{"formula": "NbTa3Mg8O18", "sg": "P3", "xc": "r²SCAN", "mixing enthalpy with respect to P-3c1 Mg4Ta2O9 and P-3c1 Mg4Nb2O9 [meV atom⁻¹]": -0.165}
{"formula": "Mg8TaNb3O18", "sg": "P3", "xc": "HSE", "mixing enthalpy with respect to P-3c1 Mg4Ta2O9 and P-3c1 Mg4Nb2O9 [meV atom⁻¹]": -0.170}